Computed values

FeCo7 [Fmmm] / PET-OMat-S (machine-learned potential) / Hill shear modulus 89.56 GPa / VRH-averaged elastic modulus E 230.0 GPa / total energy with respect to the Fm-3m structure 3.45 meV/atom / ν_H 0.284 / polycrystalline P-wave velocity 5.791 km s⁻¹ / transverse acoustic velocity v_T in polycrystalline form 3.180 km s⁻¹